DFT results

| Formula | Symmetry | Functional | Electronic DOS in a window of about ±0.2 eV centered on the Fermi energy [states/eV per atom] | Mean magnitude of the group velocity on the Fermi surface [10⁵ m/s] | G_VRH [GPa] | E_VRH [GPa] | c11 [GPa] | c12 [GPa] |
|---|---|---|---|---|---|---|---|---|
| PdAl2 | Fm-3m | vdW-DF3-opt1 | 0.384 | 10.64 | 35.16 | 95.83 | 156.1 | 96.39 |